{"formula": "Ir(CH2CH)(C2H4) adsorbed on Ir(100)", "xc": "rev-vdW-DF2", "d_min(Ir_ads-Ir_surf) [Å]": 2.51, "shortest C–Ir bond length between adsorbate and surface [Å]": 2.07, "longest Ir–C bond in the adsorbed species [Å]": 2.14, "maximum C-C bond length within the adsorbate [Å]": 1.48}